Calculated properties

CuInPd4 in #12 was studied in r2SCAN, where its density of states within about 0.4 eV of the Fermi level equals 0.480 states/eV per atom.
Pt7In in Fm-3m was studied in PBEsol, where its density of states within about 0.4 eV of the Fermi level equals 1.146 states/eV per atom.
A neutral copper-on-gold antisite defect (CuAu) (next to 3 Au) in Au3CuLa2 in #25 (supercell of 24 atoms) was studied in r²SCAN+SOC, where its density of states within about 0.4 eV of the Fermi level equals 0.661 states/eV per atom.
Au2Ni3PdZn2 in #69 was studied in WC, where its density of states within about 0.4 eV of the Fermi level equals 1.012 states/eV per atom, its spin polarisation near the Fermi level equals -32.43 % and its largest spin moment on one atom equals 0.322 μB.
Within MS-PBEl, Al2Pd7Sr3 in #166 is found to have a density of states within about 0.4 eV of the Fermi level of 0.371 states/eV per atom.
Within GAM, As2Ga3In4Sb5 in #1 is found to have a density of states within about 0.4 eV of the Fermi level of 0.514 states/eV per atom.
S substituting for P (site 1 of 3) in Y2Co12P7 in P-6 (1 in 14) was studied in PBEsol, where its density of states within about 0.4 eV of the Fermi level equals 0.713 states/eV per atom, its spin polarisation near the Fermi level equals -5.18 %, its net spin moment of the cell equals 8.846 μB and its largest spin moment on one atom equals 0.652 μB.
FeScZn4 in #216 was studied in HSE06 (remark: doubtful: the run may have ended in a false, metastable or unconverged electronic or spin state), where its density of states within about 0.4 eV of the Fermi level equals 0.265 states/eV per atom and its spin polarisation near the Fermi level equals -48.45 %.